## CrAuTe4 in P2/m
r2SCAN+rVV10 results
states at Fermi level with spin-orbit coupling: 0.09 per eV per atom

## pyrochlore gadolinium iridate
DFT-r2SCAN results
states at Fermi level with spin-orbit coupling: 0.37 per eV per atom

## Mn3Ba2Sb2O2 in I4/mmm
DFT-r2SCAN results
states at Fermi level with spin-orbit coupling: 0.16 per eV per atom

## HfGeS in P4/nmm
DFT-r2SCAN results
states at Fermi level with spin-orbit coupling: 0.12 per eV per atom

## AlPt2CaSi in P4/nmm
DFT-r2SCAN results
states at Fermi level with spin-orbit coupling: 0.54 per eV per atom
cohesive energy with spin-orbit coupling: 5.19 eV/atom

## MnP-type iridium monosilicide in Pnma
DFT-r2SCAN results
states at Fermi level with spin-orbit coupling: 0.36 per eV per atom
cohesive energy with spin-orbit coupling: 6.22 eV/atom

## Bi2Ge3Se6 in R3m
r2SCAN+rVV10 results
states at Fermi level with spin-orbit coupling: 0.19 per eV per atom

## 1T-RhTe2 in P-3m1
r2SCAN+rVV10 results
states at Fermi level with spin-orbit coupling: 0.50 per eV per atom

## BiPdSe in P213
DFT-r2SCAN results
states at Fermi level with spin-orbit coupling: 0.43 per eV per atom

## NbTe3 in Cmcm
r2SCAN+rVV10 results
states at Fermi level with spin-orbit coupling: 0.42 per eV per atom

## tantalum monoarsenide in I41md
DFT-r2SCAN results
states at Fermi level with spin-orbit coupling: 0.05 per eV per atom

## D022 Pd3Ta in I4/mmm
DFT-r2SCAN results
states at Fermi level with spin-orbit coupling: 0.33 per eV per atom

## AgIn2SbTe2 in I-4m2
r2SCAN+rVV10 results
states at Fermi level with spin-orbit coupling: 0.007 per eV per atom

## 4Ha-tantalum(IV) selenide
r2SCAN+rVV10 results
states at Fermi level with spin-orbit coupling: 0.61 per eV per atom

## Ir2BaO6 in R3
DFT-r2SCAN results
states at Fermi level with spin-orbit coupling: 0.44 per eV per atom

## Mo3Te4 in R-3
DFT-r2SCAN results
states at Fermi level with spin-orbit coupling: 0.30 per eV per atom